Calculated properties

Crystal & Symmetry & Theory & Spectral position of the reflectivity minimum [nm] & Reflectance at the dip [%] \\
\hline
Au2 Ca1 Ga2 Zn1 & P-3m1, no. 164 & r²SCAN & 410 & 55 \\
In2 Li1 Pd1 & Fm-3m, no. 225 & r²SCAN & 690 & 49 \\
Pd1 S8 Ti4 & R-3m, no. 166 & r²SCAN & 630 & 34 \\
Nb1 Te4 Zr1 & C2/m, no. 12 & r2SCAN+rVV10 & 440 & 30 \\
Ca1 Ge1 La1 Zn1 & F-43m, no. 216 & r²SCAN & 650 & 42 \\
MgZrRhGa & F-43m & r²SCAN & 400 & 42 \\
Sc2NiAl & P4/mmm & r²SCAN & 720 & 43 \\
Mg4 Pt15 Sc1 & P4/mmm, no. 123 & r²SCAN & 620 & 57 \\
Ga5 La1 Ru2 & Immm, no. 71 & r²SCAN & 410 & 39 \\
Y2AsO & R-3m & r²SCAN & 720 & 27 \\
Ag12 Ga1 Sn3 & P4/mmm, no. 123 & r²SCAN & 480 & 55 \\
Al1 Ca1 Ir1 Sr1 & R3m, no. 160 & r2SCAN+rVV10 & 720 & 38 \\